Computed values

| Crystal | Space group | System | Method | Remark | Result |
|---|---|---|---|---|---|
| (10-11)-oriented Hf3N2 surface | R-3c, rhombohedral | film thickness 4.6 Å | DFT (r2SCAN) | - | mean distance to the nearest neighbour 2.106 Å; distance between the film's outermost nuclei 3.554 Å; shortest distance between two atoms 2.059 Å |
| In5GaTeSe5 | - | sheet | DFT-PBEsol | doubtful | electron affinity 4.30 eV |
| Sr2RhPd3In4 | C222, orthorhombic | cadmium incorporated on the indium sublattice (CdIn) (site 2 of 3), 1 in every 12 substituted | hybrid DFT (HSE06) | - | substitution energy 0.38 eV |
| CaGa4 | I4/mmm, tetragonal | - | r²SCAN+SOC | - | density of states within about 0.4 eV of the Fermi level 0.221 states/eV per atom |
| (110)-oriented Ba3MgAg2 surface | P4/mmm, tetragonal | film thickness 11.4 Å | DFT (r2SCAN) | - | density of states within about 0.2 eV of the Fermi level 1.102 states/eV per atom |
| MnCu3Al6 | P3m1 | (11-20) surface, 4.1 Å film | DFT-PBEsol | - | spin polarisation near the Fermi level -32.32 %; largest spin moment on one atom 3.221 μB |
| xifengite (Fe5Si3) | - | lithium incorporated on the iron sublattice (LiFe) (8-fold site), x_Li = 10% | PBEsol+DMFT | - | largest lasting moment of a d shell in the paramagnet 0.743 μB; largest instantaneous moment of a d shell 1.853 μB |
| InGa4P5 | R3m | (11-20) surface, 5.9 Å film | DFT (LDA) | - | electron affinity 5.04 eV |
| Rb2NaMnO4 | P2_1/m, monoclinic | sulfur incorporated on the oxygen sublattice (SO) (site 1 of 3), 1 in every 16 substituted | BEEF-vdW | - | net spin moment of the cell 8.003 μB; largest spin moment on one atom 1.590 μB |
| BaVRuO6 | P312 | (11-20) surface, 5.1 Å film | DFT (r2SCAN) | not the ground state | electron affinity 4.64 eV |
| Pb3STe2 | C2/m | - | hybrid DFT (HSE06) | - | volume 31.9 Å³ per atom |
| (001)-oriented Rh2B surface | Pnnm, orthorhombic | film thickness 4.7 Å | DFT (r2SCAN) | - | mean distance to the nearest neighbour 2.062 Å; distance between the film's outermost nuclei 3.103 Å; shortest distance between two atoms 2.045 Å |